[RPBE ΔSCF on r2SCAN+rVV10 geometries] uncovered (110) face of tungsten, surface W atom (bonded to 10 W, and to O of the adsorbate; 0.1 Å above the adsorbate-free surface's top heavy atom; one of 2 alike) beside intact adsorbed Mo(CO)6, surface coverage 0.88 nm⁻² (remark: its lab check passed, but had no case like this; at best metastable, as a reacted form is lower): binding energy of the W 4f7/2 photoemission line (zero at the Fermi level, calibrated using one measured line) = 31.36 eV, ΔBE(W 4f7/2) vs. the substrate peak = -0.03 eV